Computed values

When CoFe$_2$Mn (P4/mmm) is calculated with DFT-LDA, the magnetic moment is 0.00 μ_B/atom.